{"compound": "aqueous cleavage of the Si-N bond of SiF3-N(SiH3)2 (a cluster model of silicon nitride) by HO2⁻ (keeping its O-O bond)", "system": "3 additional explicit water molecules, 1 M etchant, associative mechanism", "method": "ωB97M-V/SMD//B3LYP-D4", "remark": "this method missed its lab check; no saddle was found, so a constrained structure stands in for it", "electronic energy of transition state 1 (silicon–oxygen bond formation) referenced to the infinitely separated reactants [kJ/mol]": -31.3}